Calculated properties

N on O's site in wurtzite ZnO [P63mc] (charge +2, spin 1/2, about Cs symmetry, nucleus: Zn with 4 O at 1.92 to 2.00 Å, 2.68 Å from the atom with the most spin) was studied in r2SCAN on HSE06 geometries (remark: this charge is never the stable one), where its quadrupole coupling eQVzz/h of ⁶⁷Zn equals 26.3 MHz and its net spin on the atom (in its Voronoi cell) equals 0.003 electrons.